Simulation summary

## Hg₂STe₂Zn in P3m1, #156
PET-MAD-S 1.6 (machine-learned potential) results
elastic stiffness coefficient c44: 14.79 GPa
νH: 0.363
speed of sound (longitudinal, polycrystalline): 3.010 km s⁻¹
shear sound speed (polycrystalline): 1.395 km s⁻¹
Debye temperature from elastic constants: 150.6 K

## Ca2NCl in R-3m
AM05 results
effective mass of electrons: 0.60 mₑ

## HgPbSe₂ in P3̄m1, #164
SCAN results
remark: doubtful: it includes the strain energy of another functional's geometry
E_form: -0.25 eV/atom

## AlCo₅PtW in Amm2, #38
PBEsol+DMFT results
calculated VBM–CBM gap: 0.00 eV

## Ag₂GeS₂Se₂Sr in P1, #1, ordered, space group P1, 50% unlike pairs
DFT-PBEsol results
volume: 23.3 Å3/atom

## Ba₂Cd₄GeO₁₄Si₃ in Pm, #6
MACE-MPA-0 (machine-learned potential) results
Hill shear modulus: 18.92 GPa
E_Hill: 52.01 GPa
νH: 0.374
speed of sound (longitudinal, polycrystalline): 4.553 km s⁻¹
shear sound speed (polycrystalline): 2.039 km s⁻¹
Debye temperature from elastic constants: 267.4 K

## AlBi₂FeO₆ in P4/mmm, #123
WC results
remark: doubtful: it includes the strain energy of another functional's geometry
E_form: -1.54 eV/atom

## Al₄As₂GaSb₃ in I4̄m2, #119, under biaxial strain of -1.5% in the (001) plane
DFT-r2SCAN results
volume: 26.3 Å3/atom